Computed values

| formula | space group | system | theory | remark | result |
|---|---|---|---|---|---|
| diamond cubic elemental silicon | - | Os interstitial (Os_i), charge +1, spin 1/2, about D2d symmetry, nucleus: Si with 4 Si at 2.35 Å, 5.95 Å from the atom with the most spin, mean of 4 alike | r2SCAN on HSE06 geometries | sensitive to the k-mesh | net spin on the atom (in its Voronoi cell) 0.009 electrons |
| 4H-carborundum | - | C self-interstitial (C_i), 4H polytype, charge -1, spin 1/2, about Cs symmetry, nucleus: Si with 4 C at 1.78 to 1.90 Å, 1.78 Å from the atom with the most spin, the higher in isotropic coupling's size of 2 such | r2SCAN on HSE06 geometries | - | net spin on the atom (in its Voronoi cell) 0.013 electrons |
| beta-trisilicon tetranitride | P6_3/m | substitutional Y on the Si site (YSi), charge 0, spin 1/2, about Cs symmetry, nucleus: Y with 5 N at 2.08 to 2.84 Å, part of the defect, 2.17 Å from the atom with the most spin | HSE06 | - | net spin on the atom (in its Voronoi cell) -0.006 electrons; net s spin on the atom (in its PAW sphere) -0.002 electrons; net p spin on the atom (in its PAW sphere) 0.005 electrons; net d spin on the atom (in its PAW sphere) -0.011 electrons; net f spin on the atom (in its PAW sphere) 0.001 electrons |
| monoclinic HfO2 | P21/c | C on O's site next to Si on Hf's site, charge +3, spin 1/2, on the O site with 3 Hf at a mean 2.08 Å, about C1 symmetry, nucleus: Si with 4 O at 1.71 to 1.83 Å and 1 C at 1.84 Å, part of the defect, 1.84 Å from the atom with the most spin | PBEsol on HSE06 geometries | - | net spin on the atom (in its Voronoi cell) 0.026 electrons |